Calculated properties

rev-vdW-DF2 gives an adlayer of atomic C on Al-terminated γ-TiAl(110) (1.37 nm² cell) (remark: not checked against measurements; the surface itself rearranges; at best metastable in rev-vdW-DF2; lies above a mixture of thinner and denser layers in rev-vdW-DF2) an average formation energy per adsorbate with respect to CH4 and H2 gases, 8.8 adsorbates/nm² of 1.34 eV.